Crystal  Space group  Method  Result
Li2CuBrCl2  Cmc21  r2SCAN + spin-orbit coupling  valence-band spin splitting 10 meV; conduction-band spin splitting Δc 0.00 meV
CaMgTi₂O₆  C2/c  r2SCAN + spin-orbit coupling  valence-band spin splitting 0.00 meV; spin-splitting coefficient αVB 0.00 eV Å; conduction-band spin splitting Δc 0.00 meV; CB spin-splitting coefficient α 0.00 eV Å
Rb₄HgAs₂  R3̄m  r2SCAN + spin-orbit coupling  valence-band spin splitting 0.00 meV; spin-splitting coefficient αVB 0.00 eV Å; conduction-band spin splitting Δc 0.00 meV; CB spin-splitting coefficient α 0.00 eV Å
CsPtAtO₆  P312  r2SCAN + spin-orbit coupling  valence-band spin splitting 140 meV; conduction-band spin splitting Δc 260 meV
CaPb₄S₅  Immm  r2SCAN + spin-orbit coupling  valence-band spin splitting 0.00 meV; spin-splitting coefficient αVB 0.00 eV Å; conduction-band spin splitting Δc 0.00 meV; CB spin-splitting coefficient α 0.00 eV Å
Cs2LiPS4  Fddd  r2SCAN + spin-orbit coupling  valence-band spin splitting 0.00 meV; spin-splitting coefficient αVB 0.00 eV Å; conduction-band spin splitting Δc 0.00 meV; CB spin-splitting coefficient α 0.00 eV Å
H  Pa-3  r2SCAN + spin-orbit coupling  valence-band spin splitting 0.00 meV; spin-splitting coefficient αVB 0.00 eV Å; conduction-band spin splitting Δc 0.00 meV; CB spin-splitting coefficient α 0.00 eV Å
Ca₃La₂UP₆  C2/m  r2SCAN + spin-orbit coupling  valence-band spin splitting 0.00 meV; spin-splitting coefficient αVB 0.00 eV Å; conduction-band spin splitting Δc 0.00 meV; CB spin-splitting coefficient α 0.00 eV Å